calcium nickel carbide Ca3NiC6 (P6_3/m, hexagonal) by r²SCAN => formation energy -0.18 eV/atom